[DFT-r2SCAN] MgO (P63/mmc), at 300 K: median free path (heat carriers) = 14 nm, median speed (heat carriers) = 4.8 km/s, median lifetime (heat carriers) = 2.8 ps